Zn3S2Te (I-4m2), +1.2% biaxial strain in the (001) plane by HSE06 hybrid DFT -> calculated energy gap 2.2 eV
GaAlNP (Cc) by vdW-DF -> calculated energy gap 1.7 eV
rhombohedral Pb$_4$SSe$_2$Te (R3m, no. 160) by r2SCANh -> calculated energy gap 1.3 eV
monoclinic BaPbCdO$_2$Br$_2$ (Cm, no. 8) by optB88-vdW -> calculated energy gap 2.8 eV